Computed values

formula, symmetry, functional, result
strontium ferromolybdate, "C2/m, No. 12", DFT-r2SCAN, site-averaged Fe spin moment (incl. induced contributions) 3.99 μB
Ni2PtUO8, "Cmmm, No. 65", DFT-r2SCAN, site-averaged Ni spin moment (incl. induced contributions) 2 μB
TiVCu4Al2, "P4/mmm, No. 123", DFT-r2SCAN, site-averaged V spin moment (incl. induced contributions) 1.8 μB
Cd3MnI8, "R-3m, No. 166", r²SCAN+U+rVV10, site-averaged Mn spin moment (incl. induced contributions) 5 μB
Ra2MgPaO6, "Fm-3m, No. 225", DFT-r2SCAN, site-averaged O spin moment (incl. induced contributions) 0.17 μB
EuAg2GeSe4, "I222, No. 23", r²SCAN+U, site-averaged Eu spin moment (incl. induced contributions) 6.99 μB
NiPdUO6, P42nm, r²SCAN+U, site-averaged Ni spin moment (incl. induced contributions) 2 μB
SrSnVO5, "C2/c, No. 15", r²SCAN+U, site-averaged V spin moment (incl. induced contributions) 1 μB
C16H20CuN4O6, P-1, r²SCAN+rVV10, site-averaged Cu spin moment (incl. induced contributions) 1 μB
Cr2CAs, "R-3m, No. 166", DFT-r2SCAN, site-averaged Cr spin moment (incl. induced contributions) 2.15 μB
FeB4O7, "P2_1/m, No. 11", r²SCAN+U, site-averaged Fe spin moment (incl. induced contributions) 4 μB
BaMn(PO4)2, "C2/m, No. 12", r²SCAN+U, site-averaged Mn spin moment (incl. induced contributions) 3 μB
MnMoN2, "Pbcm, No. 57", DFT-r2SCAN, site-averaged Mn spin moment (incl. induced contributions) 4.67 μB
RbMgCrCl6, "P312, No. 149", r²SCAN+U+rVV10, site-averaged Cr spin moment (incl. induced contributions) 3 μB
BaLa2VN4, "Cmcm, No. 63", DFT-r2SCAN, site-averaged V spin moment (incl. induced contributions) 0.41 μB
Li2W(PO4)2, P21/c, r²SCAN+U, site-averaged W spin moment (incl. induced contributions) 2 μB
ZrVAt6, "P-31m, No. 162", DFT-r2SCAN, site-averaged V spin moment (incl. induced contributions) 2.9 μB
NiTe2O5, "Pnma, No. 62", r²SCAN+U, site-averaged Ni spin moment (incl. induced contributions) 2 μB
NaVO(PO4), P21/c, r²SCAN+U, site-averaged V spin moment (incl. induced contributions) 1 μB
Rb3KHg2F9, "P-3m1, No. 164", DFT-r2SCAN, site-averaged Hg spin moment (incl. induced contributions) 0.35 μB
Ba2Gd2Si4O13, "C2/c, No. 15", DFT-r2SCAN, site-averaged Gd spin moment (incl. induced contributions) 7 μB
AgCo(SO4)2, "P-1, No. 2", r²SCAN+U, site-averaged Co spin moment (incl. induced contributions) 4 μB
EuZrSe3, Pnma, r²SCAN+U, site-averaged Eu spin moment (incl. induced contributions) 6.98 μB
CsMnTc2O8, "C2/m, No. 12", DFT-r2SCAN, site-averaged Mn spin moment (incl. induced contributions) 3.99 μB